First-principles data

compound; space group; case; experiment; functional; remark; result
PrLiIn5; P4/mmm, no. 123; -; -; HSE12s; -; "DOS within ~0.4 eV of EF 0.330 states/eV per atom; spin polarization near EF -3.64 %; largest single-site spin moment (m_max) 2.039 Bohr magnetons"
Ca5Pb3; P63/mcm, no. 193; substitutional In impurity at the Pb site, 1 in 12; -; r²SCAN+SOC; -; DOS within ~0.4 eV of EF 0.535 states/eV per atom
La3BiO; R-3m; -; -; optPBE-vdW; -; DOS within ~0.4 eV of EF 1.122 states/eV per atom
Ca2MgCu2; P-3m1, no. 164; neutral interstitial H atom, 30-atom cell; -; v2-sregTM; -; DOS within ~0.4 eV of EF 0.644 states/eV per atom
Pd6SnBi2; Cm, no. 8; -; -; HSE06 hybrid DFT; -; DOS within ~0.4 eV of EF 0.268 states/eV per atom
Y2Pt4CuGe3; P-4m2, no. 115; neutral native Pt interstitial, 30-atom cell; -; r²SCAN+SOC; -; DOS within ~0.4 eV of EF 0.399 states/eV per atom
MnCo2Sn; P4/mmm, no. 123; -; MnCo2Sn (L2_1, Fm-3m): ordered moment 3.6 μB (for Mn); GGA-PBEsol; -; "DOS within ~0.4 eV of EF 0.547 states/eV per atom; spin polarization near EF 31.45 %; largest single-site spin moment (m_max) 3.171 Bohr magnetons"
beta-Ti3Au; -; substitutional Ni impurity at the Au site, 12.5% Ni; -; r2SCAN meta-GGA; -; DOS within ~0.4 eV of EF 1.046 states/eV per atom
Ti3Nb2Al2; R-3m, no. 166; neutral Al on the Ti site (next to 4 Al, 6 Nb and 4 Ti), 28-atom cell; -; OFR2; -; DOS within ~0.4 eV of EF 0.953 states/eV per atom
MnAu2Al; P63/mmc; neutral Au vacancy, 32-atom cell; -; GGA-PBEsol; -; "DOS within ~0.4 eV of EF 0.408 states/eV per atom; spin polarization near EF -16.13 %; total spin moment per cell 32.86 Bohr magnetons; largest single-site spin moment (m_max) 4.168 Bohr magnetons"
delta-HfN; -; substitutional Ag impurity at the Hf site, 1 in 27; -; GGA-PBEsol; doubtful; DOS within ~0.4 eV of EF 0.261 states/eV per atom
Sr2Pt3AuGe4; P-4m2, no. 115; neutral vacant Pt site (4-fold site), 30-atom cell; -; GGA-PBEsol; -; DOS within ~0.4 eV of EF 0.442 states/eV per atom
Ni3N; P6322, no. 182; -; -; DFT-LDA; -; DOS within ~0.4 eV of EF 0.718 states/eV per atom
Mn; P63/mmc, no. 194; Ni at a substitutional site (site 1 of 2), 4.17% Ni; -; DFT-LDA; doubtful: the average over energy may be far from the value at the Fermi level itself, and can even change the other way; DOS within ~0.4 eV of EF 1.395 states/eV per atom
Ti5Co3; P63/mcm, no. 193; neutral Ti on the Co site, 32-atom cell; -; TM; -; DOS within ~0.4 eV of EF 1.114 states/eV per atom
Y3Ag3Si2Ge; P31m, no. 157; -; -; r2SCAN meta-GGA; -; DOS within ~0.4 eV of EF 0.152 states/eV per atom